Simulation summary

crystal  space group  case  method  result
AgCuSn  I4/mmm  +1% uniaxial strain along [110]  DFT-PBE  mean atomic volume 19.1 A^3/atom
CsRbFCl  P4mm  +1% uniaxial strain along [110]  vdW-DF-cx  calculated bandgap 4.99 eV
Cd$_{3}$PSb  Cmme  -  PET-OMAD-S (machine-learned potential)  B$_{0}$ 40 GPa
PtCuAl  Imm2  -  PET-OMat-S (machine-learned potential)  mean atomic volume 13.8 A^3/atom